Calculated properties

PBEsol gives Fe3Co4PdB8 in P1 an average bond length from Fe to its 7 closest atoms of 2.114 Å.